{"formula": "ZrSnS2Se2", "sg": "Cm", "xc": "r2SCAN+D3(BJ)", "average spacing between neighboring layers [Å]": 6.089}
{"formula": "monoclinic BaSbSe2F", "sg": "P2_1/c, No. 14", "xc": "r2SCAN+D3(BJ)", "average spacing between neighboring layers [Å]": 14.31}
{"formula": "monoclinic Ti2ZrMoSe8 (titanium zirconium molybdenum selenide)", "sg": "C2/m, No. 12", "xc": "r2SCAN+rVV10", "average spacing between neighboring layers [Å]": 6.150}
{"formula": "MgGeO3", "sg": "P21/m", "xc": "HSE06+D3", "average spacing between neighboring layers [Å]": 7.388}